Computed values

[HSE] regular network O atom close to the interface of amorphous Al2O3 on amorphous InGaZnO4, 1.6 Å into the amorphous InGaZnO4 from interface 2, total charge +1, reaction: O-H → H on another O, sought towards the channel's middle (remark: one path at one site in one model; an end point may not be fully relaxed; may include a change elsewhere in the stack; the reactants have a lower arrangement; not checked against measurements): Ea (forward) = 0.05 eV
[HSE] Si dangling bond back-bonded to three Si atoms near the interface of a Si(001)/SiO2/HfO2 stack, 0.6 Å into the Si from interface 4, the lower (001) face of Si against SiO2, total charge 0, reaction: Si-H → H in one of that atom's back bonds (remark: one path at one site in one model; this method missed its lab check): Ea (forward) = 1.51 eV, energy of the transition state relative to the final state = 0.20 eV, energy of reaction (final minus initial state) = 1.31 eV
[HSE] carbon dangling bond back-bonded to three silicon atoms near the interface of SiO2 on the polar basal faces of 4H-SiC (model #2), 0.8 Å into the 4H-SiC from interface 2, the C face, (000-1), of 4H-SiC against SiO2, total charge 0, reaction: C• + H2 → C-H + H (remark: one path at one site in one model; this method missed its lab check): Ea (forward) = 0.40 eV, energy of the transition state relative to the final state = 0.43 eV, energy of reaction (final minus initial state) = -0.03 eV
[HSE] Si dangling bond (three O back bonds) near the SiO2/Si(001) interface (model 2), 2.6 Å into the amorphous SiO2 from interface 1, total charge 0, reaction: Si• + H2O → Si-OH + H (remark: one path at one site in one model; not checked against measurements): Ea (forward) = 1.02 eV, energy of the transition state relative to the final state = 1.37 eV, energy of reaction (final minus initial state) = -0.35 eV
[HSE] O vacancy near the interface of amorphous Al2O3 on bixbyite In2O3(001), 5.2 Å into the amorphous Al2O3 from interface 1, total charge 0, reaction: the O vacancy + H2 → 2 H on its cations (remark: one path at one site in one model; not checked against measurements): Ea (forward) = 0.80 eV, energy of the transition state relative to the final state = 2.25 eV, energy of reaction (final minus initial state) = -1.45 eV
[r2SCAN+rVV10] V_O near the a-Al2O3/a-InGa3Zn2O8 interface, 5.1 Å into the amorphous Al2O3 from interface 2, total charge 0, reaction: the O vacancy + H2 → 2 H on its cations (remark: one path at one site in one model; the reactants have a lower arrangement; not checked against measurements): Ea (forward) = 0.81 eV, energy of reaction (final minus initial state) = -0.87 eV
[r²SCAN] V_O near the a-SiO2/a-InGaZnO4 interface, 3.1 Å into the amorphous InGaZnO4 from interface 2, total charge 0, reaction: the O vacancy + H2 → 2 H on its cations (remark: one path at one site in one model; an end point may not be fully relaxed; more than one step, with one saddle converged; the path dips below its start; the reactants have a lower arrangement; not checked against measurements): Ea (forward) = 0.13 eV
[HISS] N3≡Si• dangling bond near the Si3N4/GaN polar-face interfaces, 5.1 Å into the amorphous Si3N4 from interface 2, the N face, (000-1), of GaN against Si3N4, total charge 0, reaction: Si• + HF → Si-F + H (remark: one path at one site in one model; the start was held apart, and is no minimum; a higher saddle may be missing; more than one step, with one saddle converged; the path dips below its start; not checked against measurements): Ea (forward) = 0.39 eV
[HISS] regular network O atom close to the interface of amorphous Al2O3 on amorphous InGaZn4O7, 2.6 Å into the amorphous InGaZn4O7 from interface 2, total charge +1, reaction: O-H → H on another O, sought towards the channel's middle (remark: one path at one site in one model; not checked against measurements): Ea (forward) = 0.90 eV, energy of the transition state relative to the final state = 0.97 eV, energy of reaction (final minus initial state) = -0.07 eV
[HSE] Si_db (back-bonded to two Si and one Ge) in the vicinity of the interface of a nitrided SiO2 film on Si0.75Ge0.25(110) pseudomorphic to Si, 0.6 Å into the Si0.75Ge0.25 from interface 1, total charge 0, reaction: Si• + H2 → Si-H + H (remark: one path at one site in one model; the released atom ends up bonded, not free; an end point may not be fully relaxed; more than one step, with one saddle converged; this method missed its lab check): Ea (forward) = 0.97 eV
[HISS] V_O near the a-HfO2/a-InGaZnO4 interface, 1.1 Å into the amorphous HfO2 from interface 1, total charge +2, reaction: H in the O vacancy + H on a nearby anion → the vacancy + H2 (remark: one path at one site in one model; the H2 is bound to the site; not checked against measurements): Ea (forward) = 0.76 eV, energy of the transition state relative to the final state = 0.08 eV, energy of reaction (final minus initial state) = 0.68 eV
[HISS] Si2N2O on Si(001), Si dangling bond (backed by three Si, a centre of the Pb family) near the interface, 0.8 Å into the Si from interface 1, total charge 0, reaction: Si-H → bare Si + H in a nearby bond (remark: one path at one site in one model; the same calculation in HSE06 missed its lab check): Ea (forward) = 2.94 eV, energy of the transition state relative to the final state = 0.98 eV, energy of reaction (final minus initial state) = 1.97 eV